Calculated properties

HSE run on diamond cubic silicon [Fd-3m], interstitial C neighboring interstitial C, charge -1, spin 1/2, about Cs symmetry, nucleus: Si with 2 C at 1.78 to 1.86 Å and 3 Si at 2.32 to 2.48 Å, 1.86 Å from the atom with the most spin, mean of 2 alike finished: spin density integrated over the atom's Voronoi cell = 0.012 electrons, s contribution to the site's PAW-sphere spin magnetisation = -0.003 electrons, p-orbital spin population in the atom's PAW sphere = -0.011 electrons, N_d↑ − N_d↓ in the atom's PAW sphere = 0.012 electrons